DFT results

With r2SCAN, we obtain for the Ti-O pair (Ti on Ru's site and interstitial O) in Ru in P63/mmc (96-site supercell) (remark: not checked against measurements) a binding energy (of the most stable configuration found, positive if they attract) of 1.051 eV.
Calculations on one Zn atom on free-standing 1H-MoS$_2$ single layer with one column of S (upper and lower) substituted by O with r2SCAN+rVV10 (remark: this method missed its lab check) yield a binding energy (at its deepest site, against the free atom, positive if bound) of 0.33 eV, an energy relative to the free atom (at the transition state for passing through) of 4.56 eV, an energy relative to bulk Zn (at its deepest site) of 1.35 eV, an energy relative to bulk Zn (at the transition state for passing through) of 6.24 eV, an energy relative to an adatom on the pristine sheet (at its deepest site) of -0.14 eV and an energy relative to an adatom on the pristine sheet (at the transition state for passing through) of 4.75 eV.
With r2SCAN, we obtain for the substitutional Ti-Ti pair on Rh sites in rhodium in Fm$\bar{3}$m (cell with 108 lattice sites, actual separation 3.78 Å, nominal site separation 3.81 Å, 4 mutual host neighbours) (remark: this method missed its lab check on indium's pairs in Cu and Ag; the interaction reaches far, so further shells and periodic images may matter) a binding energy (positive if they attract) of -0.071 eV.
With HSE06+rVV10 on r2SCAN+rVV10 geometries, we obtain for Pb (single atom) / free-standing pristine 1L 1T-PtS$_2$ (remark: the same calculation in r2SCAN+rVV10 missed its lab check; may not be converged) a binding energy (at its deepest site, against the free atom, positive if bound) of 1.55 eV and an energy relative to the free atom (at the transition state for passing through) of 2.10 eV.
Calculations on one P atom on free-standing monolayer h-BN, six-atom hole of one ring with HSE06-D3(BJ) on r2SCAN+rVV10 geometries (remark: barely checked against measurements) yield a binding energy (at its deepest site, against the free atom, positive if bound) of 5.62 eV and an energy relative to an adatom on the pristine sheet (at its deepest site) of -5.45 eV.
Calculations on single C atom on free-standing graphene, divacancy with 4 rim C → N substitutions with r2SCAN+rVV10 (remark: barely checked against measurements) yield a binding energy (at its deepest site, against the free atom, positive if bound) of 5.34 eV and an energy relative to an adatom on the pristine sheet (at its deepest site) of -4.34 eV.
Calculations on the nitrogen-oxygen complex with each atom occupying its own nickel vacancy in an off-centre position in nickel monosilicide in Pnma (MnP-type, supercell with 96 lattice sites) with r2SCAN (remark: not checked against measurements; may include binding to the vacancies beside the guests; the two sharing one site, which wasn't tried, may be lower; the interaction reaches far, so further shells and periodic images may matter) yield a binding energy (of the most stable configuration found, positive if they attract) of 1.788 eV.
With r2SCAN, we obtain for the H_i–S_Mo defect pair in molybdenum in Im$\bar{3}$m (108-site cell, 2.18 Å separation, no common host neighbours, H with 3 Mo neighbours) (remark: not checked against measurements) a binding energy (positive if they attract) of 0.461 eV.
With r2SCAN, we obtain for the Co-N pair (Co on Cu's site and interstitial N) in Cu in Fm-3m (108-site supercell, 1.79 Å apart, sharing 4 host neighbours, N beside 5 Cu) (remark: not checked against measurements; the functionals find different magnetic states; a lower filling of the d orbitals may be missing) a binding energy (positive if they attract) of 0.399 eV.
With PBEsol on rescaled r2SCAN geometries, we obtain for the Mn_Al-H_i pair in aluminum in Fm$\bar{3}$m (cell with 108 lattice sites, defect–defect distance 4.36 Å, 1 bridging host atom, H 4-fold coordinated to Al) (remark: not checked against measurements) a binding energy (positive if they attract) of 0.001 eV.
With RPBE on r2SCAN+rVV10 geometries, we obtain for Ca adatom on freestanding h-BN (monolayer) with a four-atom pore, made by removing one N and its three neighbours, with each of the 6 rim atoms capped by a single H (remark: the same calculation in r2SCAN+rVV10 missed its lab check) a binding energy (at its deepest site, against the free atom, positive if bound) of -0.11 eV, an energy relative to the free atom (at the transition state for passing through) of 1.66 eV, an energy relative to an adatom on the pristine sheet (at its deepest site) of 0.01 eV and an energy relative to an adatom on the pristine sheet (at the transition state for passing through) of 1.56 eV.
With r2SCAN, we obtain for interstitial hydrogen paired with off-centre substitutional oxygen on the nickel site in nickel monoaluminide in Pm$\bar{3}$m (CsCl structure type, 108 lattice sites, pair separation 2.43 Å, no common host nearest neighbours, H with 1 Ni nearest neighbours, O with 4 Al and 1 Ni) (remark: not checked against measurements; the lone H has another site of nearly the same energy; may include binding to the vacancy beside O) a binding energy (positive if they attract) of 0.407 eV.
With r2SCAN+rVV10, we obtain for one Re atom on a free-standing 1H-MoSe$_2$ monolayer with a top-bottom Se vacancy pair at the closest possible separation (remark: this method missed its lab check) a binding energy (at its deepest site, against the free atom, positive if bound) of 5.03 eV, an energy relative to the free atom (at the transition state for passing through) of -3.68 eV, an energy relative to bulk Re (at its deepest site) of 2.93 eV, an energy relative to bulk Re (at the transition state for passing through) of 4.28 eV, an energy relative to an adatom on the pristine sheet (at its deepest site) of -3.71 eV and an energy relative to an adatom on the pristine sheet (at the transition state for passing through) of -2.36 eV.
Calculations on the C_i-O_i defect pair in ruthenium aluminide in Pm$\bar{3}$m (CsCl type structure, 108-site supercell, 2.49 Å apart, sharing 1 host neighbour, C beside 2 Al and 4 Ru, O beside 2 Al and 2 Ru) with PBEsol on rescaled r2SCAN geometries (remark: not checked against measurements) yield a binding energy (positive if they attract) of -0.706 eV.
Calculations on one W atom on a free-standing trigonal-prismatic (1H) MoS$_2$ monolayer with two adjacent S top-bottom pairs missing with HSE06+rVV10 on r2SCAN+rVV10 geometries (remark: the same calculation in r2SCAN+rVV10 missed its lab check; at its deepest site the atom has taken the place of one Mo, which it pushed off) yield a binding energy (at its deepest site, against the free atom, positive if bound) of 6.85 eV and an energy relative to an adatom on the pristine sheet (at its deepest site) of -5.02 eV.
Calculations on one Na atom on free-standing monolayer 1H-MoS2 with one S vacancy in the upper face, at 6% biaxial tension with HSE06+rVV10 on r2SCAN+rVV10 geometries (remark: the same calculation in r2SCAN+rVV10 missed its lab check) yield a binding energy (at its deepest site, against the free atom, positive if bound) of 2.79 eV, an energy relative to the free atom (at the transition state for passing through) of -0.07 eV, an energy relative to an adatom on the pristine sheet (at its deepest site) of -0.24 eV and an energy relative to an adatom on the pristine sheet (at the transition state for passing through) of 2.49 eV.
Calculations on single Y atom on freestanding 1T-PtSe$_2$ monolayer with two Se vacancies at nearest sites on opposite faces with RPBE on r2SCAN+rVV10 geometries (remark: the same calculation in r2SCAN+rVV10 missed its lab check; a lower state that displaces an atom of the sheet isn't counted) yield a binding energy (at its deepest site, against the free atom, positive if bound) of 6.05 eV and an energy relative to an adatom on the pristine sheet (at its deepest site) of -2.52 eV.
With rev-vdW-DF2, we obtain for one Sr atom on suspended single-layer 1H-TaS$_2$ with one O substituting for S on the upper side (remark: the same calculation in r2SCAN+rVV10 missed its lab check) a binding energy (at its deepest site, against the free atom, positive if bound) of 5.31 eV, an energy relative to the free atom (at the transition state for passing through) of -1.10 eV, an energy relative to bulk Sr (at its deepest site) of -3.73 eV, an energy relative to bulk Sr (at the transition state for passing through) of 0.48 eV, an energy relative to an adatom on the pristine sheet (at its deepest site) of -0.57 eV and an energy relative to an adatom on the pristine sheet (at the transition state for passing through) of 3.64 eV.
Calculations on one Y atom on free-standing monolayer 1H-MoS2 with Nb in place of one Mo with RPBE on r2SCAN+rVV10 geometries (remark: the same calculation in r2SCAN+rVV10 missed its lab check) yield a binding energy (at its deepest site, against the free atom, positive if bound) of 3.48 eV, an energy relative to the free atom (at the transition state for passing through) of 2.55 eV, an energy relative to an adatom on the pristine sheet (at its deepest site) of -1.68 eV and an energy relative to an adatom on the pristine sheet (at the transition state for passing through) of 4.35 eV.
Calculations on one In atom on free-standing pristine monolayer 1H-WSe2, at 6% biaxial tension with HSE06+rVV10 on r2SCAN+rVV10 geometries (remark: the same calculation in r2SCAN+rVV10 missed its lab check) yield a binding energy (at its deepest site, against the free atom, positive if bound) of 1.81 eV and an energy relative to the free atom (at the transition state for passing through) of 0.57 eV.
With HSE06+rVV10 on r2SCAN+rVV10 geometries, we obtain for one Zr atom on free-standing monolayer 1H-MoSe2 with O in place of one Se of the upper face (remark: the same calculation in r2SCAN+rVV10 missed its lab check; a lower state that displaces an atom of the sheet isn't counted) a binding energy (at its deepest site, against the free atom, positive if bound) of 4.67 eV and an energy relative to an adatom on the pristine sheet (at its deepest site) of -2.09 eV.
With r2SCAN+rVV10, we obtain for one F atom on free-standing graphene with a single C vacancy whose 3 rim atoms are replaced by N (remark: barely checked against measurements) a binding energy (at its deepest site, against the free atom, positive if bound) of 2.51 eV, an energy relative to ½ F2 (at its deepest site) of -1.67 eV and an energy relative to an adatom on the pristine sheet (at its deepest site) of -1.00 eV.
Calculations on Ag on free-standing pristine 1L 1H-WSe$_2$ under +4% biaxial strain (tensile) with r2SCAN+rVV10 (remark: this method missed its lab check) yield a binding energy (at its deepest site, against the free atom, positive if bound) of 0.75 eV, an energy relative to the free atom (at the transition state for passing through) of 1.59 eV, an energy relative to bulk Ag (at its deepest site) of 2.42 eV and an energy relative to bulk Ag (at the transition state for passing through) of 4.75 eV.
Calculations on one Sr atom on a free-standing 1H-NbS$_2$ monolayer with a top-bottom S vacancy pair at the closest possible separation with rev-vdW-DF2 (remark: the same calculation in r2SCAN+rVV10 missed its lab check; a lower state that displaces an atom of the sheet isn't counted; a site away from the opening is lower) yield a binding energy (at its deepest site, against the free atom, positive if bound) of 4.59 eV, an energy relative to bulk Sr (at its deepest site) of -3.01 eV and an energy relative to an adatom on the pristine sheet (at its deepest site) of 0.52 eV.